DFT results

Q: What does DFT-r2SCAN give for Mg1 O6 Sr2 Te1 in I4/m?
A: The density is 5.65 g/cm³, the energy above competing phases is -64 meV/atom and the cohesive energy is 5.01 eV/atom.

Q: What does DFT-r2SCAN give for MnFe2B4 in Immm?
A: The density is 6.28 g/cm³, the energy above competing phases is 31 meV/atom, the cohesive energy is 5.61 eV/atom and the states at Fermi level is 0.26 per eV per atom.

Q: What does DFT-PBEsol give for Ba3 Nb2 O7 in I4/mmm?
A: The density is 6.65 g/cm³ and the states at Fermi level is 0.22 per eV per atom.

Q: What does r²SCAN+rVV10 give for thallous fluoride in Cmcm?
A: The density is 7.39 g/cm³, the energy above competing phases is 59 meV/atom and the cohesive energy is 3.45 eV/atom.
As measured, TlF (Pbcm) has a density of 8.36 g/cm³ (293 K) and a cohesive energy of 582 kJ/mol (heats of formation).

Q: What does DFT-r2SCAN give for NaLiNb2O6 in Pc?
A: The density is 4.55 g/cm³, the energy above competing phases is 18 meV/atom and the cohesive energy is 6.01 eV/atom.

Task: estimate the DFT-r2SCAN result for Cd(OH)F in P212121.
Answer: density 5.38 g/cm³, energy above competing phases -37 meV/atom and cohesive energy 3.48 eV/atom

Task: estimate the DFT-PBEsol result for Ga4 Lu1 Ni1 in Cmcm.
Answer: density 8.82 g/cm³ and states at Fermi level 0.29 per eV per atom

Task: estimate the DFT-r2SCAN result for CoBe2As in P4/nmm.
Answer: density 4.68 g/cm³, energy above competing phases 253 meV/atom, cohesive energy 3.79 eV/atom and states at Fermi level 0.42 per eV per atom

Task: estimate the DFT-r2SCAN result for As2 Cd2 K1 Li1 in P-3m1.
Answer: density 4.81 g/cm³ and cohesive energy 2.23 eV/atom

Task: estimate the DFT-r2SCAN result for Be1 Fe1 Nb4 in P4/mcc.
Answer: density 7.81 g/cm³, cohesive energy 5.70 eV/atom and states at Fermi level 0.914 per eV per atom

Q: What does DFT-r2SCAN give for B2 Cs1 Nb1 O6 in Pmn2₁?
A: The density is 3.86 g/cm³, the energy above competing phases is -12 meV/atom and the cohesive energy is 6.37 eV/atom.

Q: What does vdW-DF3-opt2 give for Ca2 Cl4 Pt1 Te2 in P-3m1?
A: The density is 4.50 g/cm³ and the energy above competing phases is 47 meV/atom.

Q: What does r²SCAN+rVV10 give for Ac1 K1 Se4 Si1 in P2₁?
A: The density is 4.89 g/cm³, the energy above competing phases is -45 meV/atom and the cohesive energy is 4.43 eV/atom.

Q: What does DFT-r2SCAN give for C1 O6 Se1 Sr2 in P2₁/m?
A: The density is 4.22 g/cm³, the energy above competing phases is 22 meV/atom and the cohesive energy is 5.31 eV/atom.

Q: What does DFT-r2SCAN give for P1 Pd1 Sr1 in P-6m2?
A: The density is 5.65 g/cm³, the energy above competing phases is -50 meV/atom, the cohesive energy is 4.21 eV/atom and the states at Fermi level is 0.42 per eV per atom.

Task: estimate the r²SCAN+rVV10 result for SiCl2 in Cmcm.
Answer: density 1.91 g/cm³ and cohesive energy 3.64 eV/atom

Q: What does DFT-r2SCAN give for B1 H2 N1 in R3m?
A: The density is 1.70 g/cm³, the energy above competing phases is 57 meV/atom and the cohesive energy is 4.55 eV/atom.
In the lab, B1 H2 N1 (tetragonal, P41212) shows a density of 1.115 g/cm³ (115 K, calculated from lattice parameters).

Q: What does r²SCAN+rVV10 give for I6 Pb1 Sr1 Zn1 in P1?
A: The density is 4.93 g/cm³, the energy above competing phases is 60 meV/atom and the cohesive energy is 2.77 eV/atom.

Task: estimate the r²SCAN+D4 result for hydrogen chloride in P-6c2.
Answer: density 1.52 g/cm³ and energy above competing phases 20 meV/atom
Experiment gives HCl (cubic, Fm-3m) a density of 1.469 g/cm³ (107 K).

Task: estimate the r²SCAN+rVV10 result for CsHg2AsI2 in P-4m2.
Answer: density 6.32 g/cm³, energy above competing phases 50 meV/atom and cohesive energy 2.04 eV/atom

Task: estimate the DFT-r2SCAN result for K1 Pt2 S3 in R-3m.
Answer: density 6.27 g/cm³, energy above competing phases -49 meV/atom and cohesive energy 4.32 eV/atom
In the lab, K1 Pt2 S3 (phase not stated) shows a density of 6.44 g/cm³ (288 K).

Q: What does DFT-PBEsol give for Ca5 Cu6 Si6 Y7 in P-3m1?
A: The density is 3.93 g/cm³ and the states at Fermi level is 0.81 per eV per atom.

Task: estimate the r²SCAN+D4 result for C2 Cl4 Se2 in C2/m.
Answer: density 2.44 g/cm³ and energy above competing phases 440 meV/atom

Q: What does DFT-r2SCAN give for NaNbO3 in R3c?
A: The density is 4.55 g/cm³, the energy above competing phases is -51 meV/atom and the cohesive energy is 5.95 eV/atom.
In experiments on NaNbO3 (orthorhombic, Pbcm), the density is 4.55 g/cm³.

Task: estimate the DFT (LDA) result for B1 Sc2 in R-3m.
Answer: density 3.47 g/cm³ and states at Fermi level 1.08 per eV per atom

Task: estimate the DFT-r2SCAN result for Ca2 H7 Rh1 in Cmmm.
Answer: density 2.83 g/cm³ and cohesive energy 3.10 eV/atom

Q: What does DFT-r2SCAN give for ordered ZnTe₀.₂₅S₀.₇₅ in P-43m?
A: The density is 4.65 g/cm³ and the cohesive energy is 2.95 eV/atom.

Q: What does DFT-r2SCAN give for La1 Li1 Mg2 in Cmcm?
A: The density is 3.12 g/cm³, the cohesive energy is 2.22 eV/atom and the states at Fermi level is 0.701 per eV per atom.

Q: What does r²SCAN+rVV10 give for Ag1 Cl6 Cs2 La1 in Fm-3m?
A: The density is 3.74 g/cm³, the energy above competing phases is 28 meV/atom and the cohesive energy is 3.91 eV/atom.

Q: What does DFT-r2SCAN give for F6 Ge1 Zr1 in R3?
A: The density is 3.42 g/cm³ and the cohesive energy is 5.10 eV/atom.

Q: What does DFT-r2SCAN give for Ba2 O3 Tl2 in R-3m?
A: The density is 7.68 g/cm³, the energy above competing phases is 36 meV/atom and the cohesive energy is 4.26 eV/atom.

Q: What does DFT-r2SCAN give for Ca2 O6 Sb1 Sc1 in R3?
A: The density is 4.60 g/cm³, the energy above competing phases is 24 meV/atom and the cohesive energy is 5.72 eV/atom.